Simulation summary

low-density a-InGaZnO4 model with ρ = 5.53 g·cm⁻³, O vacancy with one H 2.6 Å away (charge 0; as H on metal; the missing O was bonded to 1 Ga and 3 Zn; the metals nearest to the vacant site are Ga at 2.0 Å, Zn at 2.3 Å, Zn at 2.6 Å, Zn at 2.8 Å and Zn at 3.3 Å) by DFT-r2SCAN (remark: not checked against measurements; a learned potential made the glass; the structure isn't a minimum in HSE06; it may ionize in a larger cell; this form is never the stable one in HSE06) → standard deviation of the full EPR spectrum due to In, Ga and H hyperfine splittings 66.3 mT, root-mean-square width of the entire electron spin resonance spectrum arising from indium, gallium and hydrogen hyperfine interactions (neglecting the nucleus that broadens it most) 35.8 mT, PR_spin (fraction of cell, ≈170 atoms) 0.069